Relaxed structures from a DFT study of the etch step (*O)3Si(NH2) + HF(g) + H2O(g) → (*O)3SiF + H2O(g) + NH3(g) (HF replacing NH2, with H2O as the proton's relay) on α-cristobalite SiO2(101) with 4.9 NH2 per nm²

They can include metastable forms, forms that only their symmetry keeps from distorting, and reference structures, such as a clean host or a free molecule. Many lattices were held, and may come from another functional. Learned potentials proposed many of the starting structures, and made any amorphous part.

A slab (1 F, 27 H, 8 N, 57 O and 32 Si atoms), relaxed in r2SCAN+rVV10 with the first 40 atoms held:
125
Lattice="12.8567 0 0 -2.0524 12.6918 0 0 0 25" pbc="T T F"
H 7.08 2.814 6
H 3.353 5.987 6
H -0.375 9.16 6
H 8.755 12.333 6
H 1.73 0.184 6.474
H 10.859 3.357 6.474
H 7.132 6.53 6.474
H 3.405 9.703 6.474
O 5.86 1.102 7.332
O 2.133 4.275 7.332
O 11.262 7.448 7.332
O 7.535 10.621 7.332
Si 6.589 2.542 7.355
Si 2.862 5.715 7.355
Si -0.866 8.888 7.355
Si 8.264 12.061 7.355
Si 2.254 0.295 7.843
O 9.267 0.518 7.774
Si 11.383 3.467 7.843
O 5.539 3.691 7.774
Si 7.656 6.64 7.843
O 1.812 6.864 7.774
Si 3.929 9.813 7.843
O 10.941 10.037 7.774
O 0 2.816 7.898
O 9.129 5.989 7.898
O 5.402 9.162 7.898
O 1.675 12.335 7.898
Si 5.232 0.017 8.345
O 2.383 1.84 8.29
Si 1.505 3.19 8.345
O 11.512 5.013 8.29
Si 10.634 6.363 8.345
O 7.785 8.186 8.29
Si 6.907 9.536 8.345
O 4.058 11.358 8.29
O 7.806 2.577 8.414
O 4.078 5.75 8.414
O 0.351 8.923 8.414
O 9.481 12.096 8.414
Si 5.373 4.89 8.846
Si 10.78 11.241 8.847
Si 9.103 1.72 8.85
O 10.408 2.674 8.867
O 6.681 5.842 8.867
Si 1.652 8.066 8.855
O 2.956 9.021 8.867
O -0.772 12.193 8.867
O 5.267 0.661 9.819
O 1.545 3.821 9.827
O 10.654 6.979 9.84
O 6.954 10.159 9.836
O 8.894 1.147 10.346
O 5.13 4.295 10.324
O 10.576 10.67 10.342
O 1.476 7.504 10.362
Si 4.648 0.441 11.286
O 0.134 2.195 11.329
Si 0.941 3.598 11.302
O 9.279 5.309 11.341
Si 10.061 6.723 11.316
O 5.622 8.457 11.312
Si 6.343 9.903 11.304
O 1.827 11.708 11.318
O 3.628 1.638 11.624
O -0.065 4.818 11.631
O 5.297 11.085 11.646
O 9.041 7.919 11.7
Si 5.726 4.452 11.817
Si -1.717 10.865 11.845
Si 9.462 1.293 11.854
O 7.197 3.787 11.875
Si 2.013 7.692 11.88
O 10.937 0.653 11.961
O -0.25 10.21 11.984
O 3.486 7.056 12.063
O 5.879 6.013 12.218
O 9.57 2.842 12.318
O 2.111 9.247 12.311
O -1.595 12.417 12.279
O 5.862 0.468 12.359
Si 12.447 1.092 12.382
O 2.125 3.612 12.4
Si 8.688 4.198 12.365
O 11.245 6.757 12.417
Si 5.035 7.39 12.386
O 7.523 9.955 12.42
Si 1.268 10.629 12.389
O 8.467 0.482 12.843
Si 3.434 2.739 12.814
Si -0.278 5.918 12.807
Si 8.846 9.094 12.794
O 10.122 10.091 12.839
Si 5.086 12.252 12.754
O 4.744 3.698 12.853
O 1.007 6.904 12.877
N -0.231 1.743 13.946
N 1.485 11.312 13.939
N 8.78 4.835 13.954
N 5.211 8.054 13.954
H -0.415 2.736 14.069
H 8.236 5.681 14.098
H 1.291 12.308 14.052
N 3.198 1.985 14.31
N -0.525 5.177 14.317
H 6.175 8.067 14.283
N 8.568 8.354 14.319
N 4.728 11.597 14.31
H 3.717 11.426 14.368
H 5.179 10.701 14.483
H 2.236 1.905 14.619
H 9.276 7.676 14.581
H 12.262 1.222 14.732
H 8.547 4.181 14.692
H 11.379 5.113 14.654
H 4.624 7.648 14.672
H 1.144 10.803 14.743
H 3.848 2.143 15.075
H 0.145 5.278 15.063
H 8.443 8.988 15.099
H 7.104 0.108 15.495
O 7.245 0.869 16.143
H 6.034 1.745 16.292
F 5.257 2.331 16.402
H 7.498 0.468 16.978

A slab (1 F, 27 H, 8 N, 57 O and 32 Si atoms), relaxed in r2SCAN+rVV10 with the first 40 atoms held:
125
Lattice="12.8567 0 0 -2.0524 12.6918 0 0 0 25" pbc="T T F"
H 7.08 2.814 6
H 3.353 5.987 6
H -0.375 9.16 6
H 8.755 12.333 6
H 1.73 0.184 6.474
H 10.859 3.357 6.474
H 7.132 6.53 6.474
H 3.405 9.703 6.474
O 5.86 1.102 7.332
O 2.133 4.275 7.332
O 11.262 7.448 7.332
O 7.535 10.621 7.332
Si 6.589 2.542 7.355
Si 2.862 5.715 7.355
Si -0.866 8.888 7.355
Si 8.264 12.061 7.355
Si 2.254 0.295 7.843
O 9.267 0.518 7.774
Si 11.383 3.467 7.843
O 5.539 3.691 7.774
Si 7.656 6.64 7.843
O 1.812 6.864 7.774
Si 3.929 9.813 7.843
O 10.941 10.037 7.774
O 0 2.816 7.898
O 9.129 5.989 7.898
O 5.402 9.162 7.898
O 1.675 12.335 7.898
Si 5.232 0.017 8.345
O 2.383 1.84 8.29
Si 1.505 3.19 8.345
O 11.512 5.013 8.29
Si 10.634 6.363 8.345
O 7.785 8.186 8.29
Si 6.907 9.536 8.345
O 4.058 11.358 8.29
O 7.806 2.577 8.414
O 4.078 5.75 8.414
O 0.351 8.923 8.414
O 9.481 12.096 8.414
Si 9.103 1.718 8.85
Si 5.374 4.889 8.843
Si 10.779 11.241 8.845
O 10.407 2.676 8.866
O 6.68 5.843 8.868
Si 1.652 8.065 8.851
O 2.954 9.02 8.869
O -0.773 12.193 8.867
O 5.288 0.645 9.823
O 1.565 3.837 9.82
O 10.65 6.978 9.841
O 6.903 10.188 9.83
O 8.9 1.127 10.333
O 5.142 4.278 10.318
O 10.582 10.655 10.336
O 1.468 7.487 10.353
Si 4.706 0.374 11.297
O 0.281 2.116 11.308
Si 1.007 3.558 11.302
O 9.378 5.219 11.33
Si 10.097 6.668 11.322
O 5.631 8.481 11.315
Si 6.322 9.962 11.326
O 1.854 11.651 11.292
O 3.675 1.573 11.642
O -0.045 4.724 11.679
O 11.039 0.63 11.832
Si 9.525 1.19 11.822
O 7.25 3.764 11.833
Si 5.781 4.425 11.793
O 9.041 7.811 11.762
Si -1.693 10.799 11.835
O 5.299 11.095 11.804
Si 2.042 7.64 11.856
O -0.223 10.134 11.942
O 3.52 7.001 11.993
O 5.924 5.992 12.183
Si 12.522 1.033 12.341
O 9.589 2.738 12.335
Si 8.75 4.117 12.343
Si 5.063 7.36 12.325
O 2.15 9.19 12.312
Si 1.288 10.566 12.343
O -1.542 12.338 12.31
O 5.874 0.377 12.391
O 2.211 3.601 12.38
O 11.309 6.725 12.391
O 7.568 9.929 12.377
O 8.658 0.268 12.796
Si 3.504 2.707 12.791
O 4.821 3.657 12.849
Si -0.238 5.868 12.814
Si 8.849 9.046 12.792
O 10.168 9.993 12.822
O 1.065 6.834 12.869
Si 5.114 12.297 13.025
N -0.201 1.696 13.91
N 8.839 4.772 13.928
N 5.191 7.989 13.925
H 4.719 9.943 13.916
N 1.491 11.235 13.915
H -0.414 2.685 14.025
H 1.313 12.235 14.013
H 8.334 5.644 14.057
N 4.523 10.92 14.188
H 3.487 11.023 14.212
N 3.238 1.984 14.31
N -0.497 5.167 14.343
H 6.157 8.036 14.253
N 8.515 8.39 14.348
F 7.047 0.532 14.479
H 2.275 1.938 14.621
H 11.395 5.072 14.638
H 4.641 7.5 14.622
H 12.261 1.172 14.679
H 8.575 4.135 14.67
H 9.235 7.773 14.709
H 1.039 10.744 14.676
H 3.883 2.146 15.067
H 0.116 5.374 15.115
H 8.305 9.077 15.064
H 4.87 11.059 15.141
H 5.91 12.614 15.825
O 6.212 11.902 16.425
H 5.984 12.202 17.309

A slab (1 F, 27 H, 8 N, 57 O and 32 Si atoms), relaxed in r2SCAN+rVV10 with the first 40 atoms held:
125
Lattice="12.8567 0 0 -2.0524 12.6918 0 0 0 25" pbc="T T F"
H 7.08 2.814 6
H 3.353 5.987 6
H -0.375 9.16 6
H 8.755 12.333 6
H 1.73 0.184 6.474
H 10.859 3.357 6.474
H 7.132 6.53 6.474
H 3.405 9.703 6.474
O 5.86 1.102 7.332
O 2.133 4.275 7.332
O 11.262 7.448 7.332
O 7.535 10.621 7.332
Si 6.589 2.542 7.355
Si 2.862 5.715 7.355
Si -0.866 8.888 7.355
Si 8.264 12.061 7.355
Si 2.254 0.295 7.843
O 9.267 0.518 7.774
Si 11.383 3.467 7.843
O 5.539 3.691 7.774
Si 7.656 6.64 7.843
O 1.812 6.864 7.774
Si 3.929 9.813 7.843
O 10.941 10.037 7.774
O 0 2.816 7.898
O 9.129 5.989 7.898
O 5.402 9.162 7.898
O 1.675 12.335 7.898
Si 5.232 0.017 8.345
O 2.383 1.84 8.29
Si 1.505 3.19 8.345
O 11.512 5.013 8.29
Si 10.634 6.363 8.345
O 7.785 8.186 8.29
Si 6.907 9.536 8.345
O 4.058 11.358 8.29
O 7.806 2.577 8.414
O 4.078 5.75 8.414
O 0.351 8.923 8.414
O 9.481 12.096 8.414
Si 9.104 1.72 8.846
Si 5.374 4.889 8.844
Si 10.777 11.241 8.844
O 10.408 2.676 8.865
O 6.68 5.844 8.869
Si 1.652 8.065 8.851
O 2.955 9.02 8.87
O -0.772 12.19 8.869
O 5.305 0.639 9.828
O 1.566 3.822 9.827
O 10.645 6.979 9.841
O 6.897 10.194 9.827
O 8.904 1.128 10.327
O 5.145 4.279 10.32
O 10.56 10.654 10.332
O 1.472 7.486 10.354
Si 4.734 0.359 11.305
O 0.289 2.088 11.315
Si 1.019 3.529 11.312
O 9.409 5.194 11.325
Si 10.114 6.649 11.328
O 5.699 8.454 11.332
Si 6.355 9.947 11.332
O 1.9 11.625 11.289
O 3.689 1.543 11.655
O -0.033 4.691 11.7
O 11.039 0.611 11.837
Si 9.527 1.181 11.814
O 7.264 3.757 11.824
Si 5.792 4.412 11.794
O 9.048 7.771 11.799
Si -1.687 10.777 11.821
O 5.314 11.047 11.846
Si 2.058 7.629 11.854
O -0.21 10.122 11.875
O 3.545 7.01 11.972
O 5.933 5.971 12.207
Si 12.525 1.008 12.349
O 9.591 2.72 12.348
Si 8.763 4.106 12.342
Si 5.086 7.348 12.334
O 2.149 9.177 12.328
O 7.634 9.956 12.345
Si 1.285 10.551 12.322
O -1.545 12.31 12.317
O 5.895 0.371 12.413
O 2.224 3.565 12.389
O 11.341 6.713 12.377
O 8.657 0.24 12.766
Si 3.521 2.681 12.801
O 4.838 3.633 12.846
Si -0.217 5.851 12.819
Si 8.874 9.027 12.807
O 10.211 9.948 12.823
O 1.096 6.805 12.866
Si 5.112 12.254 13.052
N -0.205 1.663 13.919
N 8.85 4.771 13.922
N 5.188 7.987 13.93
H 4.609 9.889 13.913
N 1.423 11.231 13.896
H -0.413 2.651 14.043
H 8.354 5.649 14.045
H 1.247 12.232 13.981
H 3.355 10.981 14.146
H 7.68 11.486 14.066
N 4.392 10.868 14.163
N 3.269 1.965 14.324
H 6.153 8.08 14.256
N -0.48 5.169 14.357
N 8.48 8.443 14.371
F 7.144 0.393 14.53
H 11.408 5.073 14.641
H 4.664 7.475 14.63
H 0.939 10.748 14.643
H 12.266 1.129 14.687
H 2.319 1.945 14.673
H 8.589 4.142 14.672
H 9.173 7.842 14.801
H 8.241 9.186 15.023
O 7.52 11.387 15.016
H 3.956 2.064 15.055
H 0.114 5.42 15.131
H 4.686 11.02 15.123
H 7.019 12.187 15.222

A slab (1 F, 27 H, 8 N, 57 O and 32 Si atoms), relaxed in r2SCAN+rVV10 with the first 40 atoms held:
125
Lattice="12.8567 0 0 -2.0524 12.6918 0 0 0 25" pbc="T T F"
H 7.08 2.814 6
H 3.353 5.987 6
H -0.375 9.16 6
H 8.755 12.333 6
H 1.73 0.184 6.474
H 10.859 3.357 6.474
H 7.132 6.53 6.474
H 3.405 9.703 6.474
O 5.86 1.102 7.332
O 2.133 4.275 7.332
O 11.262 7.448 7.332
O 7.535 10.621 7.332
Si 6.589 2.542 7.355
Si 2.862 5.715 7.355
Si -0.866 8.888 7.355
Si 8.264 12.061 7.355
Si 2.254 0.295 7.843
O 9.267 0.518 7.774
Si 11.383 3.467 7.843
O 5.539 3.691 7.774
Si 7.656 6.64 7.843
O 1.812 6.864 7.774
Si 3.929 9.813 7.843
O 10.941 10.037 7.774
O 0 2.816 7.898
O 9.129 5.989 7.898
O 5.402 9.162 7.898
O 1.675 12.335 7.898
Si 5.232 0.017 8.345
O 2.383 1.84 8.29
Si 1.505 3.19 8.345
O 11.512 5.013 8.29
Si 10.634 6.363 8.345
O 7.785 8.186 8.29
Si 6.907 9.536 8.345
O 4.058 11.358 8.29
O 7.806 2.577 8.414
O 4.078 5.75 8.414
O 0.351 8.923 8.414
O 9.481 12.096 8.414
Si 9.104 1.723 8.843
Si 5.372 4.889 8.845
Si 10.779 11.24 8.846
O 10.409 2.676 8.868
O 6.679 5.844 8.868
Si 1.651 8.065 8.856
O 2.958 9.018 8.866
O -0.773 12.193 8.867
O 5.28 0.651 9.829
O 1.557 3.834 9.82
O 10.659 6.994 9.834
O 6.93 10.156 9.84
O 8.905 1.149 10.342
O 5.144 4.271 10.319
O 10.553 10.67 10.338
O 1.474 7.49 10.357
Si 4.681 0.382 11.303
O 0.212 2.15 11.307
Si 0.979 3.574 11.298
O 9.305 5.308 11.312
Si 10.097 6.718 11.317
Si 6.388 9.891 11.333
O 1.888 11.643 11.293
O 5.684 8.444 11.39
O 3.658 1.568 11.682
O -0.055 4.759 11.659
O 9.076 7.896 11.747
O 5.327 11.046 11.732
Si 9.523 1.31 11.825
Si 5.764 4.416 11.803
Si -1.663 10.84 11.814
O 10.989 0.655 11.921
O 7.24 3.759 11.856
Si 2.046 7.658 11.865
O -0.2 10.186 11.852
O 3.522 7.002 11.987
O 5.914 5.972 12.208
O 9.627 2.853 12.299
Si 8.727 4.199 12.339
O 2.156 9.202 12.311
O -1.559 12.383 12.284
O 5.91 0.433 12.373
Si 12.503 1.072 12.374
O 2.18 3.597 12.376
O 11.295 6.735 12.397
Si 5.051 7.337 12.39
O 7.61 9.988 12.393
Si 1.295 10.579 12.385
O 8.543 0.497 12.838
Si 3.469 2.718 12.821
Si -0.24 5.888 12.812
Si 8.894 9.093 12.817
O 10.198 10.066 12.844
Si 5.161 12.274 12.758
O 4.802 3.648 12.853
O 1.063 6.846 12.867
N -0.197 1.721 13.936
N 8.824 4.845 13.923
N 1.338 11.19 13.944
N 5.142 7.924 13.992
H -0.365 2.717 14.061
H 8.293 5.697 14.079
H 1.15 12.167 14.127
H 9.479 11.399 14.238
F 4.985 11.715 14.228
H 8.131 12.104 14.211
N -0.491 5.171 14.334
H 6.082 8.167 14.298
N 3.189 2.068 14.353
N 8.57 8.441 14.366
H 11.406 5.101 14.649
H 12.225 1.187 14.682
H 2.235 1.919 14.658
H 8.638 4.199 14.68
H 4.727 7.322 14.693
H 9.278 7.804 14.715
H 1.913 10.754 14.67
O 8.845 11.852 14.812
H 3.861 2.091 15.1
H 0.142 5.365 15.094
H 8.402 9.147 15.076
H 3.854 9.437 15.111
N 3.315 9.92 15.829
H 3.92 10.652 16.185
H 3.155 9.265 16.586

A slab (1 F, 27 H, 8 N, 57 O and 32 Si atoms), relaxed in r2SCAN+rVV10 with the first 40 atoms held:
125
Lattice="12.8567 0 0 -2.0524 12.6918 0 0 0 25" pbc="T T F"
H 7.08 2.814 6
H 3.353 5.987 6
H -0.375 9.16 6
H 8.755 12.333 6
H 1.73 0.184 6.474
H 10.859 3.357 6.474
H 7.132 6.53 6.474
H 3.405 9.703 6.474
O 5.86 1.102 7.332
O 2.133 4.275 7.332
O 11.262 7.448 7.332
O 7.535 10.621 7.332
Si 6.589 2.542 7.355
Si 2.862 5.715 7.355
Si -0.866 8.888 7.355
Si 8.264 12.061 7.355
Si 2.254 0.295 7.843
O 9.267 0.518 7.774
Si 11.383 3.467 7.843
O 5.539 3.691 7.774
Si 7.656 6.64 7.843
O 1.812 6.864 7.774
Si 3.929 9.813 7.843
O 10.941 10.037 7.774
O 0 2.816 7.898
O 9.129 5.989 7.898
O 5.402 9.162 7.898
O 1.675 12.335 7.898
Si 5.232 0.017 8.345
O 2.383 1.84 8.29
Si 1.505 3.19 8.345
O 11.512 5.013 8.29
Si 10.634 6.363 8.345
O 7.785 8.186 8.29
Si 6.907 9.536 8.345
O 4.058 11.358 8.29
O 7.806 2.577 8.414
O 4.078 5.75 8.414
O 0.351 8.923 8.414
O 9.481 12.096 8.414
Si 9.105 1.721 8.848
O 10.41 2.673 8.866
Si 5.377 4.891 8.852
O 6.679 5.849 8.868
Si 1.648 8.066 8.851
O 2.956 9.019 8.869
Si 10.78 11.239 8.853
O -0.771 12.192 8.867
O 5.269 0.664 9.815
O 1.552 3.83 9.822
O 10.672 7.005 9.821
O 6.904 10.168 9.836
O 8.906 1.141 10.341
O 1.432 7.501 10.35
O 5.187 4.308 10.351
O 10.584 10.672 10.354
Si 4.665 0.423 11.282
O 0.206 2.165 11.334
Si 0.961 3.595 11.301
O 9.279 5.351 11.308
Si 10.072 6.761 11.295
Si 6.344 9.915 11.326
O 1.885 11.673 11.329
O 5.574 8.491 11.356
O 3.615 1.598 11.622
O -0.071 4.786 11.642
O 9.055 7.966 11.646
Si 9.506 1.329 11.834
O 5.307 11.087 11.751
O 10.972 0.669 11.945
Si 5.768 4.452 11.855
O 3.483 6.998 11.939
Si 2.01 7.652 11.853
Si -1.694 10.84 11.858
O 7.245 3.824 11.991
O -0.215 10.199 11.968
O 5.887 0.499 12.342
O 9.625 2.88 12.262
O 5.843 6.001 12.315
O 2.144 9.203 12.308
O -1.579 12.39 12.307
Si 12.483 1.08 12.388
O 2.172 3.634 12.376
Si 8.771 4.254 12.393
O 11.276 6.78 12.371
Si 4.998 7.378 12.382
O 7.559 9.955 12.389
Si 1.305 10.589 12.386
O 8.508 0.542 12.841
Si 3.439 2.716 12.794
Si -0.283 5.908 12.801
Si 8.869 9.089 12.806
Si 5.127 12.32 12.791
O 4.803 3.611 12.864
O 1.025 6.87 12.872
O 10.177 10.046 12.87
N -0.192 1.744 13.947
N 9.008 4.895 13.941
N 1.529 11.252 13.947
N 5.176 7.999 13.968
H -0.38 2.739 14.061
H 8.793 5.875 14.103
H 4.753 8.904 14.139
H 1.305 12.24 14.065
H 6.079 2.364 14.205
N 3.18 1.973 14.297
N -0.542 5.164 14.308
N 8.619 8.366 14.323
N 4.76 11.904 14.413
H 3.842 11.48 14.542
H 2.216 1.903 14.604
H 11.337 5.037 14.558
H 7.654 8.248 14.611
H 12.273 1.237 14.73
H 4.943 7.375 14.73
H 1.159 10.73 14.731
H 8.785 4.323 14.754
H 6.435 1.021 14.912
H 5.464 11.469 14.993
O 6.258 1.98 15.077
H 3.835 2.104 15.055
H 0.013 5.438 15.104
H 9.22 8.591 15.1
H 7.495 2.594 15.676
F 8.307 2.996 16.045

A slab (1 F, 27 H, 8 N, 57 O and 32 Si atoms), relaxed in r2SCAN+rVV10 with the first 40 atoms held:
125
Lattice="12.8567 0 0 -2.0524 12.6918 0 0 0 25" pbc="T T F"
H 7.08 2.814 6
H 3.353 5.987 6
H -0.375 9.16 6
H 8.755 12.333 6
H 1.73 0.184 6.474
H 10.859 3.357 6.474
H 7.132 6.53 6.474
H 3.405 9.703 6.474
O 5.86 1.102 7.332
O 2.133 4.275 7.332
O 11.262 7.448 7.332
O 7.535 10.621 7.332
Si 6.589 2.542 7.355
Si 2.862 5.715 7.355
Si -0.866 8.888 7.355
Si 8.264 12.061 7.355
Si 2.254 0.295 7.843
O 9.267 0.518 7.774
Si 11.383 3.467 7.843
O 5.539 3.691 7.774
Si 7.656 6.64 7.843
O 1.812 6.864 7.774
Si 3.929 9.813 7.843
O 10.941 10.037 7.774
O 0 2.816 7.898
O 9.129 5.989 7.898
O 5.402 9.162 7.898
O 1.675 12.335 7.898
Si 5.232 0.017 8.345
O 2.383 1.84 8.29
Si 1.505 3.19 8.345
O 11.512 5.013 8.29
Si 10.634 6.363 8.345
O 7.785 8.186 8.29
Si 6.907 9.536 8.345
O 4.058 11.358 8.29
O 7.806 2.577 8.414
O 4.078 5.75 8.414
O 0.351 8.923 8.414
O 9.481 12.096 8.414
Si 9.104 1.721 8.85
Si 1.648 8.066 8.85
O 10.41 2.672 8.866
Si 5.377 4.891 8.851
O 6.679 5.85 8.866
O 2.955 9.018 8.869
Si 10.78 11.239 8.852
O -0.771 12.192 8.868
O 5.277 0.656 9.82
O 1.549 3.818 9.83
O 10.674 7.01 9.819
O 6.912 10.162 9.837
O 8.9 1.146 10.346
O 5.179 4.308 10.343
O 1.427 7.501 10.348
O 10.585 10.671 10.353
Si 4.656 0.437 11.284
O 0.163 2.169 11.328
Si 0.944 3.587 11.305
O 9.296 5.345 11.305
Si 10.069 6.763 11.29
Si 6.336 9.925 11.323
O 1.864 11.689 11.332
O 5.542 8.516 11.364
O 3.625 1.629 11.605
O -0.075 4.794 11.636
O 9.047 7.965 11.639
O 5.316 11.12 11.719
Si 9.487 1.338 11.843
Si 5.756 4.46 11.849
Si 2.006 7.654 11.85
O 3.477 6.998 11.94
Si -1.704 10.843 11.859
O 10.947 0.665 11.963
O 7.232 3.823 11.961
O -0.225 10.204 11.985
O 9.61 2.888 12.271
O 5.868 6.021 12.274
O 2.14 9.208 12.299
O -1.597 12.394 12.307
O 5.861 0.494 12.365
Si 12.461 1.081 12.39
O 2.128 3.603 12.408
Si 8.745 4.26 12.382
O 11.267 6.788 12.374
Si 4.995 7.374 12.374
O 7.542 9.95 12.398
Si 1.299 10.594 12.383
Si 3.44 2.729 12.797
O 4.754 3.679 12.849
Si -0.289 5.914 12.796
Si 8.858 9.087 12.8
Si 5.113 12.33 12.78
O 8.484 0.562 12.859
O 1.018 6.877 12.872
O 10.164 10.047 12.867
N -0.211 1.745 13.949
N 8.941 4.92 13.936
N 1.539 11.245 13.95
H 8.799 5.924 14.025
N 5.168 7.953 13.981
H -0.397 2.74 14.065
H 1.326 12.237 14.063
H 4.623 8.776 14.211
N 3.208 1.963 14.29
N -0.562 5.174 14.304
N 8.616 8.361 14.318
H 3.836 11.343 14.425
N 4.751 11.8 14.385
H 11.317 5.058 14.56
H 7.657 8.241 14.621
H 12.267 1.232 14.733
H 2.267 1.923 14.658
H 8.439 4.447 14.683
H 5.034 7.256 14.705
H 1.14 10.73 14.725
H 5.453 11.231 14.844
H 3.932 1.951 14.995
H 0.012 5.414 15.096
H 9.242 8.549 15.084
H 6.324 0.53 15.299
H 6.614 2.68 15.694
F 6.998 3.568 15.726
O 5.947 1.295 15.832
H 6.036 1.033 16.753

A slab (1 F, 27 H, 8 N, 57 O and 32 Si atoms), relaxed in r2SCAN+rVV10 with the first 40 atoms held:
125
Lattice="12.8567 0 0 -2.0524 12.6918 0 0 0 25" pbc="T T F"
H 7.08 2.814 6
H 3.353 5.987 6
H -0.375 9.16 6
H 8.755 12.333 6
H 1.73 0.184 6.474
H 10.859 3.357 6.474
H 7.132 6.53 6.474
H 3.405 9.703 6.474
O 5.86 1.102 7.332
O 2.133 4.275 7.332
O 11.262 7.448 7.332
O 7.535 10.621 7.332
Si 6.589 2.542 7.355
Si 2.862 5.715 7.355
Si -0.866 8.888 7.355
Si 8.264 12.061 7.355
Si 2.254 0.295 7.843
O 9.267 0.518 7.774
Si 11.383 3.467 7.843
O 5.539 3.691 7.774
Si 7.656 6.64 7.843
O 1.812 6.864 7.774
Si 3.929 9.813 7.843
O 10.941 10.037 7.774
O 0 2.816 7.898
O 9.129 5.989 7.898
O 5.402 9.162 7.898
O 1.675 12.335 7.898
Si 5.232 0.017 8.345
O 2.383 1.84 8.29
Si 1.505 3.19 8.345
O 11.512 5.013 8.29
Si 10.634 6.363 8.345
O 7.785 8.186 8.29
Si 6.907 9.536 8.345
O 4.058 11.358 8.29
O 7.806 2.577 8.414
O 4.078 5.75 8.414
O 0.351 8.923 8.414
O 9.481 12.096 8.414
Si 9.104 1.722 8.845
Si 5.375 4.891 8.848
Si 10.78 11.241 8.846
O 10.409 2.673 8.867
O 6.681 5.844 8.867
Si 1.652 8.066 8.856
O 2.956 9.021 8.867
O -0.772 12.193 8.867
O 5.265 0.655 9.824
O 1.543 3.824 9.825
O 10.647 6.982 9.838
O 6.959 10.164 9.832
O 8.896 1.141 10.338
O 5.144 4.301 10.332
O 10.571 10.672 10.341
O 1.474 7.505 10.365
Si 4.66 0.431 11.298
O 0.14 2.19 11.329
Si 0.937 3.599 11.298
O 9.285 5.308 11.347
Si 10.061 6.724 11.318
O 5.626 8.458 11.299
Si 6.348 9.903 11.298
O 1.838 11.701 11.334
O 3.636 1.625 11.645
O -0.074 4.811 11.63
O 5.299 11.083 11.637
O 9.041 7.917 11.712
Si 9.472 1.298 11.837
Si 5.742 4.467 11.826
Si -1.717 10.859 11.843
O 7.208 3.801 11.906
Si 2.01 7.688 11.884
O 10.944 0.654 11.966
O -0.25 10.204 11.969
O 3.489 7.06 12.058
O 5.881 6.026 12.232
O 9.576 2.838 12.316
O 2.105 9.24 12.324
O -1.588 12.411 12.28
O 5.877 0.466 12.369
Si 12.458 1.087 12.384
O 2.13 3.617 12.388
Si 8.706 4.206 12.394
O 11.258 6.769 12.403
Si 5.035 7.404 12.384
O 7.525 9.962 12.415
Si 1.262 10.621 12.398
O 8.484 0.472 12.831
Si 3.44 2.754 12.802
Si -0.282 5.913 12.808
Si 8.842 9.096 12.802
O 10.122 10.09 12.84
Si 5.092 12.235 12.76
O 4.748 3.71 12.857
O 1.013 6.888 12.88
N -0.209 1.737 13.947
N 5.202 8.093 13.942
N 8.838 4.822 13.976
N 1.45 11.302 13.95
H -0.415 2.724 14.086
H 1.24 12.292 14.066
H 8.3 5.663 14.157
N 3.195 2.024 14.32
N -0.538 5.159 14.311
H 6.158 8.083 14.294
N 8.546 8.381 14.333
N 4.804 11.565 14.318
H 5.097 10.59 14.387
H 3.804 11.574 14.523
H 2.227 1.947 14.614
H 11.354 5.07 14.612
H 9.25 7.713 14.629
H 12.344 1.199 14.747
H 8.672 4.154 14.73
H 4.581 7.735 14.657
H 1.113 10.782 14.749
H 9.234 0.483 14.809
H 3.804 2.263 15.088
H 0.085 5.335 15.084
H 8.387 9.027 15.098
H 5.959 12.564 15.43
O 8.813 0.401 15.677
H 8.489 1.84 15.982
F 8.336 2.8 16.112
